DyPd2Si in Pnma by r2SCAN -> exothermicity of the O2 uptake reaction 10.79 eV per molecule, O2 mass uptake (step 1) 1.0 %
AgAuSe in Cmcm by r2SCAN+rVV10 (remark: the crystal is unstable) -> exothermicity of the O2 uptake reaction 2.40 eV per molecule